Relaxed structures from a DFT study of the aqueous cleavage of the P-O bond of PO(OH)2-OPO(OH)2 (a cluster model of phosphosilicate glass) by HF2⁻; 3 further explicit waters

They can include metastable forms and fragments. Learned potentials proposed many of the starting structures.

The reactants' complex (2 F, 11 H, 10 O and 2 P atoms, charge -1, singlet), relaxed in B3LYP-D4 in a continuum of water:
25
pbc="F F F"
O -2.614 -0.121 0.907
P -1.224 -0.657 0.926
O -0.805 -1.093 2.357
O -1.071 -1.837 -0.071
O -0.207 0.492 0.51
P 1.158 0.613 -0.388
O 2.154 -0.392 0.099
O 0.683 0.217 -1.833
O 1.533 2.066 -0.287
F 0.231 3.805 -1.348
F -3.444 1.155 -0.996
O -1.244 1.777 -2.609
O 1.211 -2.933 -0.246
O 1.716 -1.235 2.669
H 0.217 -1.168 2.532
H -0.164 -2.341 -0.112
H -0.081 0.793 -2.189
H 0.785 3.083 -0.894
H -3.112 0.627 -0.211
H -2.033 1.581 -2.062
H -0.897 2.623 -2.261
H 1.729 -2.097 -0.14
H 1.431 -3.474 0.529
H 2.014 -0.889 1.791
H 2.035 -0.594 3.324

An intermediate (2 F, 11 H, 10 O and 2 P atoms, charge -1, singlet), relaxed in B3LYP-D4 in a continuum of water:
25
pbc="F F F"
O 1.437 1.493 -1.517
P 0.017 0.899 -1.733
O -0.767 1.825 -2.626
O 0.169 -0.537 -2.364
O -0.672 0.703 -0.357
P -1.574 -0.684 0.421
O -2.953 -0.051 -0.057
O -0.865 -1.751 -0.385
O -0.943 -0.096 1.783
F -2.472 -1.776 1.34
F -3.047 1.969 -1.884
O 1.802 -2.287 0.163
O 2.813 0.256 0.187
O 1.462 1.293 2.313
H -2.087 1.951 -2.252
H -0.204 -1.212 -1.698
H 0.833 -2.155 0.05
H -1.258 -0.582 2.565
H -2.901 0.722 -0.666
H 1.729 1.001 3.197
H 1.9 -2.729 1.02
H 2.5 -0.686 0.174
H 2.041 0.967 -0.835
H 0.61 0.84 2.142
H 2.43 0.627 1.022
